Calculated properties

Calculations on the (100) surface of NbRh2Zn [I4/mmm, tetragonal] (slab thickness = 8.1 Å) with optB88-vdW yield a work function of 4.79 eV.
Calculations on wurtzite-derived Mg2SbN3 with HSE12 yield a theoretical band gap of 3.16 eV.
With GGA-PBEsol, we obtain for the (0001) surface of MnFe2Ni2 [R-3m, rhombohedral] (slab thickness = 4.0 Å) a surface energy of 2.61 J/m2.
Calculations on Hg substituting for Ag in RaAgSF [P4/nmm] (1 in 8) with N12 yield a substitution energy of 1.03 eV.
With HSE06 hybrid DFT, we obtain for Pb substituting for In in Pt8In2P [Cmmm, orthorhombic] (1 out of 6) (remark: doubtful: it includes the strain energy of another functional's geometry) a substitution energy of 1.15 eV.
With rev-vdW-DF2, we obtain for the (010) surface of TiAl5 [C2/m, monoclinic] (slab thickness = 12.8 Å) a theoretical band gap of 0.00 eV.
With DFT-LDA, we obtain for Pb4CdS5 [I4/m, tetragonal] a hole mass (harmonic mean over directions) of 0.347 m_e.
With HSE03, we obtain for the (100) surface of Sc5PSe4 [I4/m] (17.0 Å film) a work function of 2.82 eV.
Calculations on the (100) surface of RaZnPF [P4/nmm, tetragonal] (slab thickness = 8.3 Å) with r2SCAN+D4 yield a surface energy of 0.71 J/m2.
Calculations on a neutral Pt vacancy (site 3 of 3) in La2ScPt4Al3 [P-4m2] (30-atom cell, from the pure elements) with optPBE-vdW (remark: doubtful: it includes the strain energy of another functional's geometry) yield a formation energy of 3.41 eV.
Calculations on Se substituting for Cl (3-fold site) in CsBeCl3 [C2/m, monoclinic] (1 out of 18) with GGA-PBEsol yield a substitution energy of 2.89 eV.
With DFT-LDA, we obtain for the (11-20) surface of InAl3As2Sb2 [R3m, rhombohedral] (slab thickness = 6.4 Å) an electron affinity of 4.92 eV.
Calculations on the (11-20) surface of YNi2CuGa4 [R-3m, rhombohedral] (slab thickness = 4.1 Å) with HSEsol yield a theoretical band gap of 0.00 eV.
Calculations on a neutral S-on-Se antisite defect in Rb2Cd2SSe2 [C2/m, monoclinic] (28-atom supercell, elemental reference states) with r2SCAN meta-GGA yield a formation energy of 0.02 eV.
With HSE06 hybrid DFT, we obtain for Rb2AgBiCl6 [I4/m, tetragonal] a theoretical smallest direct gap of 4.054 eV.
Calculations on MgScPt4Si2 [Amm2] with optB88-vdW yield a density of states within about 0.4 eV of the Fermi level of 0.306 states/eV per atom.
With HISS, we obtain for the (100) surface of Ga5P2AsSb2 [Imm2] (8.1 Å film) (remark: doubtful: it includes the strain energy of another functional's geometry) a surface energy of 0.68 J/m2.
With HSE06 hybrid DFT, we obtain for Ca2SF2 [I4/mmm, tetragonal] a volume of 16.7 Å³/atom.
With GGA-PBEsol, we obtain for Hf substituting for Ag in Ti2Ag [I4/mmm] (1 in 9) a density of states within about 0.4 eV of the Fermi level of 0.924 states/eV per atom.
Calculations on the (11-20) surface of AuAgCuIn [P3m1] (6.0 Å film) with r2SCAN+SOC (remark: doubtful: it includes the strain energy of another functional's geometry) yield a surface energy of 0.69 J/m2.
With PBEsol+DMFT, we obtain for LaNb2O6 [C2/m, monoclinic] a largest lasting moment of a d shell in the paramagnet of 0.056 μB, a largest instantaneous moment of a d shell of 1.409 μB and a mass enhancement of the quasiparticles of 1.108.
Calculations on a neutral Pt vacancy in NbPtCu4 [F-43m, cubic] (24-atom simulation cell) with rSCAN (remark: doubtful: the average over energy may be far from the value at the Fermi level itself, and can even change the other way) yield a density of states within about 0.4 eV of the Fermi level of 0.506 states/eV per atom.
Calculations on Ag3Au5Sn8 [C2/m] with r2SCAN meta-GGA yield a mean distance from Au to its 8 nearest neighbours of 2.857 Å and a mean distance from Ag to its 8 nearest neighbours of 2.865 Å.
With HSE06 hybrid DFT, we obtain for Li2CuAsS4 [I-42m, tetragonal] a theoretical widest gap near the Fermi level of 2.038 eV and a theoretical gap between filled and empty levels of 2.038 eV.